With DFT (PBEsol), we obtain for yttrium on the magnesium site in MgO (charge state +1) a distance from Y to O (the 6 nearest O) of 2.18 Å and a stretching force constant between Y and O (the 6 nearest O) of 6.3 eV/Å².
Calculations on yttrium on the tin site in cassiterite (SnO2) (charge state -1) with HSE06 hybrid DFT yield a distance from Y to O (the 2 nearest O) of 2.18 Å, a stretching force constant between Y and O (the 2 nearest O) of 6.4 eV/Å², a distance from Y to O (the 3rd to 6th nearest O) of 2.20 Å and a stretching force constant between Y and O (the 3rd to 6th nearest O) of 5.8 eV/Å².